When Sr3Mn3BiP3 (Fmmm) (transition: Néel) is calculated with r²SCAN linear response, the θCW (linear response) is -2933 K. We ran r²SCAN linear response on Tl2CuNiCl6 (Cmmm) and found that its θCW (linear response) is -403 K.